short-circuited Pt(001)/BaTiO₃(001)/Pt(001) capacitor with a tetragonal P4mm film, 17 cation planes thick, ending in TiO2, fcc Pt strained to fit the film, abrupt single-domain model
functional: r2SCAN+rVV10
remark: not checked against measurements
out-of-plane strain in the film's middle (relative to the bulk at the same in-plane lattice): -0.7 %
mean out-of-plane polar cation-anion offset in the bulk: 0.14 Å

short-circuited Ag(001)/BaTiO₃(001)/Ag(001) capacitor with a tetragonal P4mm film, tFE = 16 cation layers, TiO₂ bottom termination, BaO top termination, fcc Ag strained to the FE lattice, sharp interfaces, single domain, P↑ (spontaneously flipped from P↓)
functional: r2SCAN+rVV10
remark: not checked against measurements
out-of-plane strain in the film's middle (relative to the bulk at the same in-plane lattice): 0.0 %
mean out-of-plane polar cation-anion offset in the bulk: 0.14 Å

a shorted capacitor of tetragonal (P4mm) PbTiO3 (001) between IrO2-ended SrIrO3(001) electrodes, 17 cation planes thick, ending in PbO, cubic perovskite SrIrO3 strained to fit the film, abrupt single-domain model
functional: r2SCAN+rVV10
remark: not checked against measurements
out-of-plane strain in the film's middle (relative to the bulk at the same in-plane lattice): -1.9 %
mean out-of-plane polar cation-anion offset in the bulk: 0.41 Å

short-circuited thin-film capacitor of (001)-oriented P4mm PbTiO₃ contacted by the SrO planes of two SrMoO₃(001) electrodes, TiO₂-terminated film of 17 cation planes, cubic perovskite SrMoO₃ electrodes coherently strained to the film, sharp interfaces, monodomain
functional: r2SCAN+rVV10
remark: not checked against measurements
out-of-plane strain in the film's middle (relative to the bulk at the same in-plane lattice): -2.7 %
mean out-of-plane polar cation-anion offset in the bulk: 0.41 Å

short-circuited Pt(001)/PbTiO₃(001)/Pt(001) capacitor with a tetragonal P4mm film, 17 cation planes thick, ending in PbO, fcc Pt strained to fit the film, single domain, with Ba in place of all the outermost cations at its top interface, polarized toward the top interface
functional: r2SCAN+rVV10
remark: not checked against measurements
out-of-plane strain in the film's middle (relative to the bulk at the same in-plane lattice): -2.2 %
mean out-of-plane polar cation-anion offset in the bulk: 0.41 Å

wurtzite-type Al₀.₆₇Sc₀.₃₃N(0001) capacitor with Ti-terminated TiN(111) electrodes at zero bias, 8 cation planes thick, ordered alloy with zigzag chains of the rarer cation, rock-salt TiN strained to fit the film, single domain, with 1/3 N added for each outermost cation at its top interface, polarized away from the top interface
functional: r2SCAN+rVV10
remark: not checked against measurements; the electrode is strained by up to 5.6%; an interface reacted
out-of-plane strain in the film's middle (relative to the bulk at the same in-plane lattice): 1.3 %

t-BaTiO₃(001) (space group P4mm) between Co-terminated CoAl(001) electrodes in short circuit, 16 cation planes thick, ending in TiO2 below and BaO above, CsCl-type CoAl strained to fit the film, abrupt single-domain model, polarized toward the top interface
functional: r2SCAN+rVV10
remark: not checked against measurements
out-of-plane strain in the film's middle (relative to the bulk at the same in-plane lattice): -0.7 %
mean out-of-plane polar cation-anion offset in the bulk: 0.14 Å

MFM capacitor at V = 0 (film: Pca21 Hf₀.₅Zr₀.₅O₂ (001), both electrodes: TiN (111) with Ti termination), ordered-alloy film of 8 cation layers, rocksalt TiN strained to the film lattice, monodomain with sharp interfaces, P relative to cubic fluorite, 1/2 N added per outermost cation at the top interface, P directed toward the top electrode
functional: r2SCAN+rVV10
remark: not checked against measurements
out-of-plane strain in the film's middle (relative to the bulk at the same in-plane lattice): 0.2 %
mean out-of-plane polar cation-anion offset in the bulk: 0.29 Å